DFT results

Compound, Symmetry, System, Functional, Remark, Result
diamond cubic Si, "Fd-3m, No. 227", "Au_{Si}–O_{i} complex, spin state with total moment 0 μB for defect charge +1 and 1 μB for defect charge 0", DFT-HSE06, such values missed their lab check, free-to-bound emission linewidth at 0 K (electron capture in charge state +1) 0.11 eV; full width at half maximum of the emission band at 0 K for hole capture at charge 0 0.10 eV
alpha-Al2O3, R-3c, "Tc on Al's site, net spin 2 μB at charge 0 and 1 μB at charge -1", DFT-r2SCAN, such values missed their lab check, free-to-bound emission linewidth at 0 K (electron capture in charge state 0) 0.71 eV; full width at half maximum of the emission band at 0 K for hole capture at charge -1 0.71 eV
monoclinic HfO2, -, "F_{O}–Lu_{Hf} complex, 3-fold Hf-coordinated O site, mean distance 2.08 Å, total magnetic moment 0 μB for q = 0 and 1 μB for q = -1", DFT-r2SCAN, depends on the cell's size; one charge would lose its carrier to a band; the host also self-traps holes; such values missed their lab check, full width at half maximum of the emission band at 0 K for hole capture at charge -1 0.53 eV
diamond (C), -, "Li_{C} defect, spin state with total moment 3 μB for defect charge 0 and 2 μB for defect charge -1", DFT-HSE06, the spin is unsure; such values missed their lab check, free-to-bound emission linewidth at 0 K (electron capture in charge state 0) 0.30 eV; full width at half maximum of the emission band at 0 K for hole capture at charge -1 0.30 eV
wurtzite AlN, P63mc, "Cr on Al's site, net spin 1 μB at charge +2 and 2 μB at charge +1", DFT-HSE06, such values missed their lab check, free-to-bound emission linewidth at 0 K (electron capture in charge state +2) 0.63 eV
4H-SiC, -, "F_{C}–V_{C} complex, C_k–C_k site pair, M(q = +2) = 1 μ_B, M(q = +1) = 0 μ_B, with the q = +1 state metastable", DD-r2SCAN, such values missed their lab check, free-to-bound emission linewidth at 0 K (electron capture in charge state +2) 0.42 eV; full width at half maximum of the emission band at 0 K for hole capture at charge +1 0.39 eV